Zn2LaSi2 [P4/nmm, #129] | r2SCAN meta-GGA | shear modulus: 42.5 GPa | Young's modulus: 109 GPa | Poisson ratio: 0.29 | density: 5.77 g/cm³ | hydrostatic bulk modulus: 84.4 GPa | universal anisotropy index: 0.24
NiMoP [P-62m, #189] | r2SCAN meta-GGA | shear modulus: 101 GPa | Young's modulus: 267 GPa | Poisson ratio: 0.33 | density: 8.47 g/cm³ | hydrostatic bulk modulus: 256 GPa | universal anisotropy index: 0.09 [lab value: density 8.26 g/cm³ (ordered Fe2P (C22) type, measured density)]
WNb2TaSe8 [Imm2, #44] | r2SCAN+rVV10 | shear modulus: 27.9 GPa | Young's modulus: 69.9 GPa | Poisson ratio: 0.25 | density: 7.51 g/cm³ | hydrostatic bulk modulus: 35.5 GPa | universal anisotropy index: 4.8
MoHfCa2O6 [P2_1/c, #14] | r2SCAN+U | shear modulus: 90.9 GPa | Young's modulus: 232 GPa | Poisson ratio: 0.28 | density: 6.05 g/cm³ | hydrostatic bulk modulus: 174 GPa | universal anisotropy index: 0.30